First-principles data

crystal & space group & method & log moment slope with log volume & hydrostatic bulk modulus [GPa] \\
\hline
Ba$_2$Ca & I4/mmm & r2SCAN & 0.05 & 10.1 \\